| Crystal | System | Theory | Remark | Excess energy per surface area (mean of both faces, relative to the crystal and free NH3 and H2O at 0 K) [J/m²] | Energy relative to the bulk monoclinic (P21/c) phase and free NH3 and H2O at 0 K [meV per cation] | Energy change from the bare film (per 3 O replaced by 2 N, taking up NH3 and giving off H2O, negative if favorable) [eV] | Magnitude of the difference between its faces' vacuum levels [eV] |
|---|---|---|---|---|---|---|---|
| free-standing HfO2 slab (parent phase: tetragonal P42/nmc, orientation: (001), cation layers: 6) | planes indexed in a 3.6 Å × 3.6 Å × 5.2 Å cell, 3 O → 2 N exchanges at a coverage of 1 per 25 Å² cell on each face | r2SCAN on r2SCAN+rVV10 geometries | not checked against measurements; the film left that phase as it relaxed, and what it became depends on the search | 4.754 | 1404.8 | 5.186 | 0.00 |